Computed values

r²SCAN+rVV10 predicts that a free-standing (101) film of 12 cation layers cut from polar orthorhombic (Pca21) HfO2 (polar axis c, with 1 × (F⁻ added on the positive face and O replaced by F on the negative face) per 36 Å² cell) (remark: not checked against measurements) has a relaxation of the metal-layer spacing d_1,2 compared with the bulk crystal (first layer on the positive side of the polarization) of -8.7 %, a relaxation of the metal-layer spacing d_2,3 compared with the bulk crystal (first layer on the positive side of the polarization) of 0.7 %, a relaxation of the metal-layer spacing d_3,4 compared with the bulk crystal (first layer on the positive side of the polarization) of 0.4 %, a relaxation of the metal-layer spacing d_4,5 compared with the bulk crystal (first layer on the positive side of the polarization) of -0.2 %, a relaxation of the metal-layer spacing d_5,6 compared with the bulk crystal (first layer on the positive side of the polarization) of -0.4 % and a relaxation of the metal-layer spacing d_6,7 compared with the bulk crystal (first layer on the positive side of the polarization) of 0.1 %. r²SCAN+rVV10 predicts that a free-standing (100) film of 5 cation layers cut from non-polar orthorhombic (Pbcn) Hf0.5Zr0.5O2 (indexed on a 4.9 × 5.7 × 5.2 Å cell, Hf and Zr in alternate planes, bare) (remark: this method missed its lab check) has a relative change in interlayer spacing from the bulk value for cation layers 1 and 2 (layer 1 at the surface, mean of the two faces) of -0.9 % and a relative change in interlayer spacing from the bulk value for cation layers 2 and 3 (layer 1 at the surface, mean of the two faces) of 0.2 %. r²SCAN+rVV10 predicts that an unsupported 8-cation-layer ZrO2 (101) slab cleaved from the centrosymmetric orthorhombic Pbcn phase (reference cell for hkl: 5.0 × 5.6 × 5.2 Å, adsorbate loading per face: 2 H2O per 41 Å²) (remark: not checked against measurements; the Pbcn crystal isn't quite a minimum; it may have no barrier to the lower form; only metastable) has a relative change in interlayer spacing from the bulk value for cation layers 1 and 2 (layer 1 at the surface, mean of the two faces) of -13.9 %, a relative change in interlayer spacing from the bulk value for cation layers 2 and 3 (layer 1 at the surface, mean of the two faces) of 6.8 %, a relative change in interlayer spacing from the bulk value for cation layers 3 and 4 (layer 1 at the surface, mean of the two faces) of -6.3 % and a relative change in interlayer spacing from the bulk value for cation layers 4 and 5 (layer 1 at the surface, mean of the two faces) of 5.6 %.